Computed values

Q: What does LDA on r2SCAN+rVV10 geometries give for a slab model of the monoclinic ZrO2 (-111) surface (P21/c, free-standing, 6 cation layers) (bare, doped with 1 Sn for Zr per 44 Å² cell, dopants in the outermost cation layer) (remark: not checked against measurements)?
A: The solution energy (taking up rutile SnO2 and giving off monoclinic ZrO2) is 0.143 eV per Sn and the ΔE_vac(doped) − ΔE_vac(undoped) with ΔE_vac taken as dopant-side face minus far face is 0.05 eV.